formula, symmetry, case, theory, remark, result
Re, P6_3/mmc, substitutional cobalt, RPBE on r2SCAN geometries, not checked against measurements, solution energy of Co relative to bulk Co 0.08 eV
Ta_2 cluster on the clean wurtzite ZnO(10-10) surface, -, "putative ground state, reactive adsorption included", HSE06+D3(BJ)//r2SCAN+rVV10, "the same calculation in r2SCAN+rVV10 missed its lab check; it reacts with the surface, and a lower structure may well be missing; the program warned about an electronic state", energy gain per atom on clustering of isolated adatoms (positive if clustering is favorable) 0.91 eV; Eb/n relative to isolated gas-phase atoms (positive = bound) 8.31 eV
Ca2Ni3Ge2, Pmma, "r2SCAN structure, axes b < c < a", PBEsol + Boltzmann transport with a constant mean free path, not checked against measurements, "orbital magnetoresistance with the field perpendicular to the current (three-axis average, field × mean free path = 100 T nm) 2.6 %; orbital magnetoresistance with the field perpendicular to the current (three-axis average, field × mean free path = 1000 T nm) 54 %; relative resistivity change from orbital motion in a longitudinal magnetic field, averaged over three axes at Bℓ = 100 T nm 1.4 %; relative resistivity change from orbital motion in a longitudinal magnetic field, averaged over three axes at Bℓ = 1000 T nm 18 %"
polar orthorhombic (Pca21) ZrO2 with Gd on 6.25% of the cation sites and compensating vacancies on 1.56% of the O sites, -, "clamped to the polar phase's (001) plane at -2% biaxial strain, in its own lowest orientation, one quasi-random Zr30Gd2O63 cell", HSE06 on r2SCAN+rVV10 geometries, not checked against measurements; 4f levels left out, "highest occupied level relative to that of the polar Pca2_1 film, aligned at the anions -0.07 eV; conduction band minimum relative to that of the polar Pca21 film (aligned at the anions) -0.17 eV"
non-crystalline In-Ga oxide of metal composition In:Ga = 1:5, -, "Ga atom (bonded to 4 O; 3.79 Å from the defect) at an O vacancy holding one H (charge +1; as H on metal; the missing O was bonded to 1 In and 2 Ga; nearest metals Ga at 1.8 Å, In at 2.2 Å, Ga at 2.3 Å, Ga at 3.4 Å and Ga at 3.7 Å)", HSE06 on r2SCAN geometries, such values missed their lab check; a learned potential made the glass, ⁷¹Ga quadrupole coupling constant (C_Q) -22.7 MHz
CrB-type ZrAl, Cmcm, -, RPBE + Boltzmann transport, the same calculation in r2SCAN missed its lab check, "ρph along the a axis at 373 K 26.7 micro-ohm cm; phonon-limited electrical resistivity along b at 373 K 71.0 micro-ohm cm; c-axis phonon-limited resistivity at 373 K 59.9 micro-ohm cm; average electrical resistivity over crystal directions at 373 K, phonon scattering only 44.0 micro-ohm cm"
"Cl2 adsorbed on dried amorphous SiO2, with strained, exposed Si and 1.4 free OH per nm²", -, "coverage 0.69 per nm², intact", RPBE-D3//r2SCAN+rVV10, "the same calculation in r2SCAN+rVV10 missed its lab check; one small patch, and a learned potential made the glass; the surface is metastable, as it has a lower form", binding energy to the surface (negative if bound) -0.31 eV
interstitial H in amorphous Ga-Zn-O with an Ga/Zn atomic ratio of 5/1, -, "174-atom supercell, sample 1", HSE, "a learned potential made the glass; the activation energy is too high, to judge by measurements", "long-range migration enthalpy Em from the ground-state site, q = +1 1.41 eV"